[DFT (r2SCAN)] intermetallic Nb6CrRh (I4/mmm, tetragonal): plasma frequency = 5.27 eV, rms Fermi velocity = 5.11 ×10⁵ m/s, resistivity times mean free path = 10.1 ×10⁻¹⁶ Ω m², lowest plasma frequency = 4.03 eV, highest plasma frequency = 5.80 eV, resistivity times mean free path along best axis = 8.38 ×10⁻¹⁶ Ω m²
[DFT (r2SCAN)] TiV2Cr (P4/mmm): mean Bader charge (Ti) = 0.67 e, mean Bader charge (V) = -0.06 e, mean Bader charge (Cr) = -0.56 e